Computed values

PtSSe in P3m1, -2% uniaxial strain along [1-100] | optB88-vdW | N(E) within ~0.4 eV of EF: 0.203 states/eV per atom